DFT results

orthorhombic PdSe2 in Pbca, interstitial H
functional: the study of a defect (r2SCAN+rVV10, against HSE06's band edges)
ΔEf of the defect at midgap under optimal growth conditions for its formation: 1.46 eV

NiGe in Cmcm
functional: DFT (r2SCAN)
elastic shear modulus: 43 GPa
Young's modulus E: 118 GPa

Rb₂MgZn₂Si₂H₁₀ in P-1
functional: DD-RSH-CAM with spin-orbit coupling
calculated energy band gap: 4.22 eV

CsHf₁₂C₃N₁₂ in C2/m
functional: DFT-PBEsol
formation energy per atom: -1.50 eV/atom

YPt₆O₈ in Pm-3
functional: DFT (r2SCAN)
total magnetic moment per atom: 0.00 μ_B/atom

Pb₂Mn₅O₁₂ in C2/m
functional: r2SCAN+U+rVV10
D_calc: 5.89 g/cm3
E_hull (compound itself excluded from the hull): 9 meV atom⁻¹

Ca3ReN3 in P63/m
functional: DFT (r2SCAN)
bulk modulus K: 73 GPa

Rb2GeCl4 in Pnma, (013) surface
functional: r2SCAN+rVV10
specific surface energy: 0.23 J m-2